Task: estimate the DFT (r2SCAN) result for Si at the Σ3(111)[1-10] coherent twin boundary in fcc Ir (substitutional at Ir site, 3.12 solute atoms/nm²).
Answer: d_min(Si-Ir) 2.66 Å, QTAIM (Bader) atomic charge of the Si solute 1.00 e and grain boundary expansion relative to the clean boundary, measured along the boundary normal -0.03 Å